crystal  space group  method  N(EF) [per eV per atom]
MgTi2Ir3  P4/mmm  r2SCAN  0.51
CaPtSi2  Cmcm  r2SCAN  0.29